Simulation summary

crystal	case	functional	remark	result
bare tungsten(110)	(cyclopentadienyl)tris(dimethylamido)hafnium adsorbed on a full inhibitor layer of trimethoxy(propyl)silane (bound by Si(nPr)(OMe)3 → SiC5H13O2* + CH2O* + ½ H2; 2.0 per nm²), less one molecule per cell,, in-plane cell area 1.48 nm²	transition-state theory on optB88-vdW//r2SCAN+rVV10	not checked against measurements; the reference layer relaxed to a lower form; with estimated vibrations	Arrhenius activation energy of molecular desorption (250 °C) 1.74 eV; log10 of the rate constant of molecular desorption in s⁻¹ (150 °C) 3.3; log10 of the rate constant of molecular desorption in s⁻¹ (250 °C) 7.3; log10 of the rate constant of molecular desorption in s⁻¹ (350 °C) 9.9
a-SiO2 with an OH site density of 4.1 sites/nm²	bis(ethylcyclopentadienyl)ruthenium adsorbed on a full inhibitor layer of (3-aminopropyl)triethoxysilane (bound by APTES + H* → SiC7H18NO2* + C2H6O; 1.4 per nm²), less one molecule per cell,, in-plane cell area 1.45 nm²	transition-state theory on r2SCAN+rVV10	not checked against measurements; one patch of a glass that a learned potential made; the slab has a lower form; with estimated vibrations	Arrhenius activation energy of molecular desorption (250 °C) 1.09 eV; log10 of the prefactor of molecular desorption in s⁻¹ (250 °C) 18.2; log10 of the rate constant of molecular desorption in s⁻¹ (150 °C) 5.2; log10 of the rate constant of molecular desorption in s⁻¹ (250 °C) 7.7; log10 of the rate constant of molecular desorption in s⁻¹ (350 °C) 9.4
a-Si3N4 with an areal density of 4.3 per nm² for NH2 and 4.3 per nm² for NH	MoCl5 adsorbed on a full inhibitor layer of 2,2,6,6-tetramethyl-3,5-heptanedione (enol) (bound by Hthd + NH2* → C11H19O2* + NH3; 1.7 per nm²), in-plane cell area 1.16 nm²	transition-state theory on optB88-vdW//r2SCAN+rVV10	not checked against measurements; its electronic state is in doubt; one patch of a glass that a learned potential made; the slab has a lower form; with estimated vibrations	Arrhenius activation energy of molecular desorption (400 °C) 0.80 eV; log10 of the rate constant of molecular desorption in s⁻¹ (250 °C) 8.7; log10 of the rate constant of molecular desorption in s⁻¹ (400 °C) 10.4; log10 of the rate constant of molecular desorption in s⁻¹ (550 °C) 11.5
a-Al2O3 with an OH site density of 7.2 sites/nm²	MoO2Cl2 adsorbed on a full inhibitor layer of iodoethane (bound by EtI + H* → C2H5* + HI; 4.5 per nm²), in-plane cell area 1.11 nm²	transition-state theory on ωB97M-V//r2SCAN+rVV10	not checked against measurements; one patch of a glass that a learned potential made; the slab has a lower form; with estimated vibrations	Arrhenius activation energy of molecular desorption (400 °C) 1.06 eV; log10 of the rate constant of molecular desorption in s⁻¹ (250 °C) 7.9; log10 of the rate constant of molecular desorption in s⁻¹ (400 °C) 10.2; log10 of the rate constant of molecular desorption in s⁻¹ (550 °C) 11.6